{"formula": "low-density amorphous InGaZnO4 (5.53 g/cm³)", "case": "Zn atom (bonded to 5 O; to 4 O without the defect; 3.63 Å from the defect) at interstitial H (charge -1; as H on metal; nearest metals Zn at 1.7 Å, In at 1.9 Å, Ga at 3.1 Å, Ga at 3.4 Å and Zn at 3.4 Å)", "xc": "r2SCAN meta-GGA", "remark": "not checked against measurements; a learned potential made the glass; usually not the lowest form at this charge; without the cell's charged background, about 0.2 eV higher per unit of positive charge; with the core hole its sign may differ", "Zn 1s XPS binding energy shift (initial-state approximation) referenced to the mean of all Zn sites in the defect-free film [eV]": -0.03, "Zn 1s binding energy shift without final-state effects, relative to the same atom in the absence of the defect [eV]": -0.11}